Simulation summary

Within rev-vdW-DF2, HI adsorbed on Ru(0001) precovered with 1.3 cod per nm² (1.59 nm² cell, cod: 1,5-cyclooctadiene) is found to have a net Bader charge on the adsorbate of -0.03 e, a work function change on adsorption of -0.13 eV and a highest harmonic wavenumber of the adsorbate of 1305 cm-1.